Simulation summary

| Crystal | Space group | System | Method | Remark | Result |
|---|---|---|---|---|---|
| α-SnO | P4/nmm | interstitial K | DD-RSH-CAM | - | dNN(K–O) at q = +1 2.54 Å |
| zirconium orthosilicate (ZrSiO4) | I41/amd, No. 141 | potassium dopant on a zirconium site | DD-RSH-CAM | this charge state isn't settled | dNN(K–O) at q = -2 2.36 Å; Δr(K) from the lattice site, q = -2 0.04 Å; dNN(K–O) at q = -3 2.35 Å; Δr(K) from the lattice site, q = -3 0.00 Å |
| α-gallia | - | potassium interstitial | HSE06 | - | dNN(K–O) at q = +1 2.25 Å |
| HfO2 | Pca21 | interstitial K | HSE06 | this charge state isn't settled | dNN(K–O) at q = -1 2.26 Å |
| t-zirconium oxide | - | potassium dopant on a zirconium site | HSE06 | this charge state isn't settled | dNN(K–O) at q = -1 2.42 Å; Δr(K) from the lattice site, q = -1 0.22 Å; dNN(K–O) at q = -3 2.43 Å; Δr(K) from the lattice site, q = -3 0.02 Å |
| hexagonal lanthanum(III) oxide | - | potassium interstitial | HSE06 | this charge state isn't settled | dNN(K–O) at q = +1 2.48 Å; dNN(K–O) at q = -1 2.45 Å |
| α-quartz silicon dioxide | P3221, No. 154 | potassium dopant on a silicon site | r2SCAN | this charge state isn't settled | dNN(K–O) at q = -2 2.36 Å; Δr(K) from the lattice site, q = -2 0.41 Å; dNN(K–O) at q = -3 2.39 Å; Δr(K) from the lattice site, q = -3 0.36 Å |
| rutile stannic oxide | - | potassium interstitial | HSE06 | - | dNN(K–O) at q = +1 2.23 Å |
| bixbyite indium sesquioxide | - | potassium interstitial | DD-RSH-CAM | - | dNN(K–O) at q = +1 2.43 Å |
| zinc(II) oxide (ZnO) | - | potassium interstitial | r2SCAN | - | dNN(K–O) at q = +1 2.27 Å |
| anatase (titania) | - | potassium interstitial | HSE06 | - | dNN(K–O) at q = +1 2.28 Å |